Computed values

Q: What does DFT-r2SCAN give for Co₂GaGe₂ (P3̄m1, #164)?
A: The B_0 is 154 GPa.

Q: What does DFT-r2SCAN give for MoAl₅ (R3̄c, #167)?
A: The B_0 is 132 GPa.

Task: estimate the DFT-r2SCAN result for InAl₂F₉ (P3̄c1, #165).
Answer: B_0 37 GPa

Q: What does DFT-r2SCAN give for P₄ON₆ (Pnnm, #58)?
A: The B_0 is 165 GPa.

Q: What does r²SCAN+U give for NaCo₂(SeO₄)₂(OH)·H₂O (Cm, #8)?
A: The B_0 is 59 GPa.

Q: What does r²SCAN+U give for Na₂CoGeO₄ (Pc, #7)?
A: The B_0 is 77 GPa.

Q: What does DFT-r2SCAN give for Li2MnSnO4 (Pc)?
A: The B_0 is 75 GPa.

Task: estimate the r²SCAN+rVV10 result for NaAlP2S6 (Fdd2).
Answer: B_0 25 GPa